Calculated properties

TaPd2Au (I4/mmm) was studied in HSE06, where its E_form equals -0.42 eV per atom.
NbIrGa₅ (P4/mmm) was studied in PBEsol, where its E_form equals -0.29 eV per atom.
Ta8Ru3Zn (P4/mmm) was studied in r2SCAN, where its E_form equals -0.22 eV per atom.
Within PBEsol, Cu₆InSn (P6̄m2) is found to have an E_form of -0.02 eV per atom.
Within OFR2, HfZrWSe₆ (P312) (remark: doubtful: it includes the strain energy of another functional's geometry) is found to have an E_form of -1.01 eV per atom.
Within HSE06, Sn₂Cd₃Se₃Te₂ (R3̄m) (remark: doubtful: it includes the strain energy of another functional's geometry) is found to have an E_form of -0.43 eV per atom.
Au₆Pd₂Sn₃Sb (Pmm2) was studied in LDA (remark: doubtful: it includes the strain energy of another functional's geometry), where its E_form equals 0.05 eV per atom.
CeIrAl4Sn2 (P4/mmm) was studied in PET-OMat-S (machine-learned potential), where its E_form equals -0.47 eV per atom.
Within PBEsol, Sr₄CaZn (P4/mmm) is found to have an E_form of -0.04 eV per atom.
Cu₇Au₂ (P3̄1m) was studied in LDA, where its E_form equals 0.03 eV per atom.
TiFe₃Al₂ (P4/mmm) was studied in MS2, where its E_form equals -0.37 eV per atom.
Ca₃CoC₄ (C2/m) was studied in optB86b-vdW (remark: doubtful: it includes the strain energy of another functional's geometry), where its E_form equals -0.19 eV per atom.
Within PBEsol, Ga₂Al₄AsP₅ (P3m1) is found to have an E_form of -0.49 eV per atom.
NbWCu2Rh2 (Imm2) was studied in HSE06, where its E_form equals 0.09 eV per atom.
Ni₅Au₂Sb (I4/mmm) was studied in MACE-MPA-0 (machine-learned potential), where its E_form equals -0.03 eV per atom.
In5AlP5Sb (Pmm2) was studied in SOGGA, where its E_form equals -0.15 eV per atom.
Within HSE06, cubic SrVO3 (Pm-3m) is found to have an E_form of -2.78 eV per atom.
Cr₂Ir₃ (I4/mmm) was studied in SevenNet-l3i5 (machine-learned potential), where its E_form equals -0.21 eV per atom.
GeTiO₃ (I4/m) was studied in SevenNet-0 (machine-learned potential) (remark: doubtful: it relaxed to a cell whose proportions differ from the given one's by over 8%), where its E_form equals -2.28 eV per atom.
Within PET-OMAD-S (machine-learned potential), HgTe (P6₃/mmc) (remark: doubtful: it relaxed to a cell whose proportions differ from the given one's by over 8%) is found to have an E_form of -0.02 eV per atom. As measured, HgTe (F-43m) has a formation enthalpy of -7.6 kcal/mol (298 K).
Within LDA, Ba₂SrTi₃O₉ (Amm2) (remark: doubtful: it includes the strain energy of another functional's geometry) is found to have an E_form of -3.57 eV per atom.
Cd₄SnS₄Te (R3m) was studied in rVV10 (remark: doubtful: it includes the strain energy of another functional's geometry), where its E_form equals -0.52 eV per atom.
Within MACE-MPA-0 (machine-learned potential), Pd₂AgSn (P4/mmm) is found to have an E_form of -0.35 eV per atom.
WNiCoCu (F4̄3m) was studied in HSE06 (remark: doubtful: it includes the strain energy of another functional's geometry), where its E_form equals 0.17 eV per atom.